Computed values

Calculations on a free-standing (001) film of 4 cation layers cut from polar orthorhombic (Pca21) ZrO2 (polar axis c, 1×2 cell, with 1 × (O²⁻ added on the positive face and O²⁻ taken off on the negative face) per 53 Å² cell) with r2SCAN+rVV10 (remark: not checked against measurements; it may have no barrier to the lower form; only metastable) yield a cation-plane spacing d(1–2), numbered inwards from the face at the positive end of the polarisation of 2.440 Å, a cation-plane spacing d(2–3), numbered inwards from the face at the positive end of the polarisation of 2.533 Å and a cation-plane spacing d(3–4), numbered inwards from the face at the positive end of the polarisation of 2.465 Å.

With r2SCAN+rVV10, we obtain for a free-standing (111) film of 5 cation layers cut from polar orthorhombic (Pca21) HfO2 (polar axis c, 1×2 cell, with 3 × (F⁻ added on the positive face and O replaced by F on the negative face) per 90 Å² cell) (remark: not checked against measurements) a cation-plane spacing d(1–2), numbered inwards from the face at the positive end of the polarisation of 2.906 Å, a cation-plane spacing d(2–3), numbered inwards from the face at the positive end of the polarisation of 2.908 Å, a cation-plane spacing d(3–4), numbered inwards from the face at the positive end of the polarisation of 2.931 Å and a cation-plane spacing d(4–5), numbered inwards from the face at the positive end of the polarisation of 2.929 Å.

With r2SCAN+rVV10, we obtain for a freestanding (101)-oriented Hf0.5Zr0.5O2 thin film 8 cation layers thick, cut from the ferroelectric orthorhombic Pca2_1 phase (polar axis: c, ordering: alternate Hf and Zr planes, adsorbate loading per face: 4 H2O per 37 Å²) (remark: not checked against measurements; it may have no barrier to the lower form; only metastable) a cation-plane spacing d(1–2), numbered inwards from the face at the positive end of the polarisation of 1.705 Å, a cation-plane spacing d(2–3), numbered inwards from the face at the positive end of the polarisation of 1.856 Å, a cation-plane spacing d(3–4), numbered inwards from the face at the positive end of the polarisation of 1.848 Å, a cation-plane spacing d(4–5), numbered inwards from the face at the positive end of the polarisation of 1.830 Å, a cation-plane spacing d(5–6), numbered inwards from the face at the positive end of the polarisation of 1.840 Å and a cation-plane spacing d(6–7), numbered inwards from the face at the positive end of the polarisation of 1.836 Å.